Computed values

the reaction BHOC(CH3)(CHC(CH3)(O))* → BOC(CH3)(CHC(CH3)(O))* + H* on Ir(100) / rev-vdW-DF2 (remark: this method missed its lab check; the saddle is mainly another motion than the bond's breaking) / energy barrier for the surface reaction from the adsorbed initial state: 0.10 eV
the reaction Ni(tmeda)Cl2* → NiCl2* + tmeda* on Al-terminated NiAl(100), tmeda: tetramethylethylenediamine / RPBE//rev-vdW-DF2 (remark: may be bound too weakly, as this method favours another spin; the barrier may be far too high, as the path may not begin at the reactant's lowest pose; it probably has a faster way to split; only an estimate, as no saddle converged) / energy barrier for the surface reaction from the adsorbed initial state: 0.58 eV / saddle-point energy with respect to the gaseous reactant: -2.72 eV
reaction HCOOH* → COOH* + H* on Ru(10-15) precovered with 1.2 DMPD per nm², 1.69 nm² cell, dmpd: 2,4-dimethylpentadienyl / optB88-vdW//rev-vdW-DF2 (remark: the same calculation in rev-vdW-DF2 missed its lab check on clean surfaces' barriers) / energy barrier for the surface reaction from the adsorbed initial state: 0.38 eV / E_a of the reverse step, with the products adsorbed apart as the reference: 0.89 eV
HBr* → Br* + H* on Br-precovered Mo(321) (7.2 Br atoms/nm²), surface cell area 1.11 nm² / RPBE//rev-vdW-DF2 (remark: the saddle is mainly another motion than the bond's breaking; the reactant is unbound in this method, so this means little) / energy barrier for the surface reaction from the adsorbed initial state: 0.15 eV